Simulation summary

Q: What does r2SCAN give for ScPdZnAl (F-43m)?
A: The Sc 3d partial density of states at the Fermi level per eV per Sc atom is 0.78, the Pd 4d partial density of states at the Fermi level per eV per Pd atom is 0.19, the Zn 3d partial density of states at the Fermi level per eV per Zn atom is 0.015 and the Al 3p partial density of states at the Fermi level per eV per Al atom is 0.36.

Task: estimate the r2SCAN result for tetragonal As2 Co1 La1 Rh1 (P4/nmm, tetragonal).
Answer: plasma frequency ωp 3.05 eV, rms electron group velocity at EF 3.68 ×10⁵ m/s, ρ0λ product 20.9 ×10⁻¹⁶ Ω m², smallest principal plasma frequency 2.23 eV, ωp,max 3.39 eV and ρ0λ along the best axis 17.1 ×10⁻¹⁶ Ω m²

Q: What does r2SCAN give for orthorhombic Mn1 Ru3 Ta4 (Pmmm, orthorhombic)?
A: The nearest-neighbour Ta–Mn distance is 2.61 angstrom and the nearest-neighbour Ta–Ru distance is 2.66 angstrom.

Task: estimate the HSE06 result for triclinic F8 Hg2 K1 Zn1 (P-1, triclinic).
Answer: calculated spin-resolved band gap (one channel) 4.10 eV

Q: What does r2SCAN+rVV10 give for monoclinic H1 P1 Rb2 Zn1 (P2_1/m, monoclinic)?
A: The formation energy from the elements is -0.42 eV per atom.

Q: What does r2SCAN give for monoclinic Cu1 In1 Y4 (P2_1/m, monoclinic)?
A: The lightness (L*) is 77, the CIE a* is -1, the b* (CIELAB color) is 7 and the C* (CIELAB color) is 7.

Q: What does r2SCAN give for Ag4Cu6F19 (I23)?
A: The conduction-band density-of-states effective mass is 33 m_0, the effective density of states in the conduction band at 300 K is 4.8e+21 per cm³, the energy of the next same-spin conduction band above the lowest conduction band is 0.00 eV, the hole effective mass is 32 m_0, the valence-band density-of-states effective mass is 15 m_0 and the 300 K effective density of valence-band states NV is 1.5e+21 per cm³.

Task: estimate the r2SCAN result for hexagonal Ge1 Ho1 Li1 (P-62m, hexagonal).
Answer: electronic DOS at the Fermi energy 0.042 per eV per atom

Q: What does r2SCAN+U give for Mg2Mn3O8 (C2/m)?
A: The average volume of magnesium atoms by Bader partitioning is 5.1 Å3, the average volume of manganese atoms by Bader partitioning is 6.5 Å3 and the average volume of oxygen atoms by Bader partitioning is 12.7 Å3.

Task: estimate the r2SCAN result for monoclinic lutetium hafnate (C2/m, monoclinic).
Answer: electron effective mass 0.47 m_0

Q: What does r2SCAN give for Sc2Mg3Al3 (P-6m2)?
A: The electronic DOS at the Fermi energy is 0.57 per eV per atom.

Q: What does r2SCAN shifted to the HSE06 gap give for monoclinic ordered Cs2Cd0.5Zn0.5Pb (C2/m, monoclinic)?
A: The index of refraction at 589 nm for light polarized 33° from the c-axis is 3.18, the refractive index for 589 nm light polarised at an angle of 34° to the a-axis is 4.08 and the index of refraction along b at a wavelength of 589 nm is 2.66.

Q: What does r2SCAN give for Sr2Mn2OSe2F2 (I4/mmm)?
A: The Neel temperature is 131 K, the T_MFA is 475 K, the paramagnetic Curie temperature θp is -862 K, the spin wave (SW) bandwidth WSW is 48 meV and the maximum magnon velocity v_max is 13 km/s.

Task: estimate the r2SCAN+U result for beta-sodium titanium(III) diphosphate.
Answer: effective mass of electrons at an angle of 9° to the crystallographic a axis 13 m_0, conduction-band effective mass along b 13 m_0 and electron effective mass in a direction tilted 9 degrees from the perpendicular to the ab plane 21 m_0

Experimentally, Cu2CdGeTe4 (I-42m) has a density of 6.05 g/cm³ (tetragonal).
Task: estimate the r2SCAN+rVV10 result for stannite-type Cu2CdGeTe4.
Answer: shear modulus μ 22.6 GPa, tensile modulus 59.5 GPa, Poisson ratio (ν) 0.32, ρ 6.06 g/cm^3, bulk modulus 54.4 GPa and Ranganathan–Ostoja-Starzewski anisotropy index 0.83

Task: estimate the r2SCAN+U result for alpha-sodium vanadium oxyphosphate.
Answer: sodium electric field gradient (Vzz) 1.40 ×10²¹ V/m², asymmetry parameter of the electric field gradient at Na 0.48, absolute value of the nuclear quadrupole coupling constant of sodium 3.53 MHz, maximum sodium nuclear quadrupole resonance (NQR) frequency 1.83 MHz, vanadium electric field gradient (Vzz) 1.04 ×10²¹ V/m² and asymmetry parameter of the electric field gradient at V 0.68

Q: What does r2SCAN give for orthorhombic Zn5 Zr3 (Cmcm, orthorhombic)?
A: The plasma frequency ωp is 2.97 eV, the rms electron group velocity at EF is 3.13 ×10⁵ m/s, the ρ0λ product is 18.4 ×10⁻¹⁶ Ω m², the smallest principal plasma frequency is 2.88 eV, the ωp,max is 3.04 eV and the ρ0λ along the best axis is 17.4 ×10⁻¹⁶ Ω m².

Task: estimate the r2SCAN result for tetragonal Au1 In2 Pd5 (I4/mmm, tetragonal).
Answer: formation energy from the elements -0.48 eV per atom

Task: estimate the r2SCAN result for orthorhombic Ni2 Pt1 Ti1 (Cmcm, orthorhombic).
Answer: 44 component of the elastic stiffness tensor in Voigt notation 72.6 GPa, 55 component of the elastic stiffness tensor in Voigt notation 66.6 GPa and 66 component of the elastic stiffness tensor in Voigt notation 113 GPa

Task: estimate the r2SCAN result for tetragonal Co2 Ni1 W1 (P4/mmm, tetragonal).
Answer: nearest-neighbour Co–Ni distance 2.52 angstrom and nearest-neighbour W–Co distance 2.52 angstrom

Task: estimate the r2SCAN result for Ca2Al2Ge3 (C2/m).
Answer: lightness (L*) 71, CIE a* -2, b* (CIELAB color) -5 and C* (CIELAB color) 5

Task: estimate the r2SCAN+rVV10 result for trigonal Bi1 Ni1 Se1 (P3m1, trigonal).
Answer: plasma frequency ωp 5.17 eV, rms electron group velocity at EF 7.09 ×10⁵ m/s, ρ0λ product 13.8 ×10⁻¹⁶ Ω m², smallest principal plasma frequency 3.90 eV, ωp,max 5.70 eV and ρ0λ along the best axis 11.2 ×10⁻¹⁶ Ω m²

Task: estimate the HSE06 result for monoclinic Ag1 Br3 K1 Na1 (P2_1/m, monoclinic).
Answer: calculated E_gap 3.59 eV

Q: What does r2SCAN+rVV10 give for NaLi2BiBr6 (R3)?
A: The nearest-neighbour Li–Br distance is 2.65 angstrom, the nearest-neighbour Bi–Br distance is 2.85 angstrom and the nearest-neighbour Na–Br distance is 2.88 angstrom.